DFT results

Q: What does rev-vdW-DF2 give for solid Cr(C14H24N)2 (C14H24N has SMILES Cc1c(C(C)(C)C)[n-]c(C(C)(C)C)c1C) (molecular crystal, SG P21/c, 4 f.u./primitive cell)?
A: The mean Cr-N bond length is 2.070 Å, the mean Cr-C bond length is 2.182 Å, the shortest intermolecular H-H contact is 2.14 Å, the shortest intermolecular C-H contact is 2.83 Å and the shortest intermolecular C-C contact is 3.53 Å.